Zn2SSe (P3m1) / PBEsol on HSE06 bands with spin–orbit coupling / directionally averaged electron mobility at room temperature 492.9 cm2/V·s / in-plane (basal) electron mobility at room temperature 486.3 cm2/V·s / c-axis component of the electron mobility tensor at room temperature 506.2 cm2/V·s / mean μe in the strained plane at room temperature 486.3 cm2/V·s / μe at room temperature (⊥ strained plane) 506.2 cm2/V·s / directionally averaged hole mobility at room temperature 76.32 cm2/V·s